r2SCAN+rVV10 predicts that a neutral selenium vacancy defect (next to 1 Cu and 3 Ti) in copper titanium indium selenide CuTi4InSe8 [I-4m2] (28-atom supercell, elemental reference states) has a defect formation enthalpy ΔHf of 3.5 eV. PET-MAD-S 1.6 (machine-learned potential) gives a neutral sulfur vacancy defect in scandium indium sulfide Sc2InS4 [I41/amd] (28-atom supercell, elemental reference states) a defect formation enthalpy ΔHf of 2.8 eV. hybrid DFT (HSE06) gives a neutral Y vacancy in Ca3Y3AgS8 [R-3m] (30-atom cell, from the pure elements) a defect formation enthalpy ΔHf of 6.7 eV. r2SCAN+rVV10 predicts that a neutral lead vacancy defect in rubidium lead telluride Rb2PbTe2 [Ibam] (30-atom supercell, elemental reference states) (remark: doubtful: it includes the strain energy of another functional's geometry) has a defect formation enthalpy ΔHf of 1.2 eV. r2SCAN+rVV10 predicts that a neutral Zr vacancy (site 2 of 2) in Zr2TiRuN4 [P21/m] (32-atom cell, from the pure elements) (remark: doubtful: it includes the strain energy of another functional's geometry) has a defect formation enthalpy ΔHf of 3.7 eV. hybrid DFT (HSE06) predicts that a neutral nitrogen vacancy defect (site 3 of 4) in HfZr2N2O3 [Cm] (32-atom supercell, elemental reference states) (remark: doubtful: it includes the strain energy of another functional's geometry) has a defect formation enthalpy ΔHf of 4.7 eV. rVV10 gives a neutral S vacancy (site 4 of 8) in Hf4ZrS8Te2 [P3m1] (45-atom cell, from the pure elements) a defect formation enthalpy ΔHf of 4.1 eV. optPBE-vdW gives the neutral helium interstitial in lanthanum iridium indium arsenide La2Ir4InAs3 [P-4m2] (30-atom supercell, elemental reference states) (remark: doubtful: it includes the strain energy of another functional's geometry) a defect formation enthalpy ΔHf of 2.1 eV. hybrid DFT (HSE06) predicts that a neutral indium antisite on the palladium site in Zr-Pd-In compound ZrPdIn2 [P4/mmm] (32-atom supercell, elemental reference states) (remark: doubtful: it includes the strain energy of another functional's geometry) has a defect formation enthalpy ΔHf of 2.4 eV. hybrid DFT (HSE06) gives a neutral Ca vacancy (next to 3 Ca, 1 La and 12 Zn) in Ca3LaZn8 [P3] (36-atom cell, from the pure elements) (remark: doubtful: it includes the strain energy of another functional's geometry) a defect formation enthalpy ΔHf of 1.1 eV. DFT (r2SCAN) gives a neutral copper vacancy defect (6-fold site) in lanthanum copper oxide LaCu7O12 [Im-3] (40-atom supercell, elemental reference states) a defect formation enthalpy ΔHf of 4.0 eV. DFT (r2SCAN) predicts that a neutral oxygen vacancy defect (site 2 of 3) in magnesium zinc oxide MgZn6O7 [R3] (28-atom supercell, elemental reference states) has a defect formation enthalpy ΔHf of 4.6 eV. r2SCAN-L gives a neutral platinum self-interstitial in Mg-Pt-In compound Mg12PtIn3 [P4/mmm] (32-atom supercell, elemental reference states) (remark: doubtful: it includes the strain energy of another functional's geometry) a defect formation enthalpy ΔHf of -0.7 eV. r2SCAN+rVV10 predicts that a neutral cobalt vacancy defect in zirconium cobalt carbide ZrCoC [P-62m] (27-atom supercell, elemental reference states) (remark: doubtful: it includes the strain energy of another functional's geometry) has a defect formation enthalpy ΔHf of 0.3 eV. DFT-PBEsol predicts that a neutral tellurium vacancy defect (site 1 of 3) in ordered Sn0.5Ge0.5Se0.5Te0.5 [P3m1] (48-atom supercell, elemental reference states) has a defect formation enthalpy ΔHf of 2.0 eV. optB88-vdW predicts that a neutral zinc antisite on the magnesium site (site 2 of 2) in Mg-Zn-Al compound Mg6ZnAl [P3m1] (72-atom supercell, elemental reference states) (remark: doubtful: it includes the strain energy of another functional's geometry) has a defect formation enthalpy ΔHf of -0.2 eV. DFT (r2SCAN) predicts that a neutral hafnium antisite on the gallium site in Hf-Ru-Ga compound Hf6RuGa2 [P-62m] (27-atom supercell, elemental reference states) has a defect formation enthalpy ΔHf of 1.6 eV. PET-OMat-S (machine-learned potential) predicts that a neutral platinum vacancy defect (site 2 of 3) in strontium calcium platinum silicide Sr2CaPt7Si2 [C2/m] (36-atom supercell, elemental reference states) has a defect formation enthalpy ΔHf of 2.1 eV. DFT (r2SCAN) predicts that a neutral Al vacancy (site 3 of 3) in Al3PAs2 [C2] (48-atom cell, from the pure elements) (remark: doubtful) has a defect formation enthalpy ΔHf of 5.0 eV. r2SCAN+SOC predicts that a neutral silver antisite on the platinum site in Pt-Pd-Ag-Ga compound PtPdAgGa [P4mm] (32-atom supercell, elemental reference states) (remark: doubtful: it includes the strain energy of another functional's geometry) has a defect formation enthalpy ΔHf of 0.9 eV. DFT-PBEsol predicts that a neutral tin vacancy defect (site 1 of 3) in ordered Sn0.6Ge0.4 [I-4m2] (30-atom cell, Sn-rich growth conditions) has a defect formation enthalpy ΔHf of 1.8 eV. hybrid DFT (HSE06) predicts that a neutral palladium antisite on the zinc site (4-fold site) in Ba-Pd-Zn-Ga compound Ba2PdZn3Ga4 [P-4m2] (30-atom supercell, elemental reference states) (remark: doubtful: it includes the strain energy of another functional's geometry) has a defect formation enthalpy ΔHf of -1.1 eV. rVV10 gives a neutral sulfur antisite on the platinum site (site 2 of 2) in hafnium tin platinum sulfide HfSn2Pt2S10 [P3m1] (45-atom supercell, elemental reference states) a defect formation enthalpy ΔHf of 2.4 eV. r2SCAN+D3(BJ)-ATM gives a neutral zinc antisite on the gallium site in Sr-Zn-Ga compound SrZn3Ga2 [P6/mmm] (36-atom supercell, elemental reference states) (remark: doubtful: it includes the strain energy of another functional's geometry) a defect formation enthalpy ΔHf of -0.1 eV. r2SCAN+SOC predicts that a neutral Pt vacancy (site 2 of 4) in NbPt9Zn2 [P4/mmm] (24-atom cell, from the pure elements) (remark: doubtful: it includes the strain energy of another functional's geometry) has a defect formation enthalpy ΔHf of 1.2 eV. PET-MAD-S 1.6 (machine-learned potential) predicts that the neutral hydrogen interstitial in RhAsP [P1] (36-atom supercell, elemental reference states) has a defect formation enthalpy ΔHf of 0.8 eV. PET-OMat-S (machine-learned potential) predicts that a neutral aluminum antisite on the lutetium site in Lu-Cu-Al compound LuCuAl [P31m] (27-atom supercell, elemental reference states) has a defect formation enthalpy ΔHf of 1.1 eV. DFT (r2SCAN) predicts that a neutral silver antisite on the palladium site in Sr-Pd-Ag compound SrPdAg4 [F-43m] (24-atom supercell, elemental reference states) has a defect formation enthalpy ΔHf of 0.1 eV. vdW-DF2 predicts that a neutral oxygen vacancy defect (site 2 of 5) in lutetium aluminum niobium oxide Lu2AlNbO7 [Cm] (33-atom supercell, elemental reference states) (remark: doubtful: it includes the strain energy of another functional's geometry) has a defect formation enthalpy ΔHf of 6.9 eV. r2SCAN+rVV10 gives a neutral magnesium vacancy defect (site 2 of 3) in magnesium chromium nickel oxide Mg6CrNiO8 [P4/mmm] (32-atom supercell, elemental reference states) a defect formation enthalpy ΔHf of 2.6 eV. rSCAN predicts that a neutral hydrogen vacancy defect (site 1 of 2) in sodium actinium iron hydride NaAcFeH6 [P3m1] (27-atom supercell, elemental reference states) (remark: doubtful: it includes the strain energy of another functional's geometry) has a defect formation enthalpy ΔHf of 1.4 eV. DFT (r2SCAN) gives a neutral selenium vacancy defect (site 1 of 3) in yttrium bismuth selenide Y6BiSe5 [C2/m] (36-atom supercell, elemental reference states) a defect formation enthalpy ΔHf of 4.2 eV.